Simulation summary

Q: What does PBEsol+SOC give for the lithium beryllium tin sulfide Li₂BeSnS₄ in I-4?
A: The hole effective mass (harmonic mean over directions) is 0.615 m_e.

Task: estimate the TASK result for the copper mercury aluminum sulfide CuHg₂AlS₄ in I-4.
Answer: hole effective mass (harmonic mean over directions) 0.564 m_e